When Li2HfCl6 (R-3) is calculated with DFT (LDA), the frequency of the lowest Γ-point optical mode (negative values denote imaginary frequencies) is 89.89 cm^-1, the average electronic part of the relative permittivity is 3.523, the n_avg (long-wavelength limit, mean over directions) is 1.877 and the Δn (ne − no) is -0.075.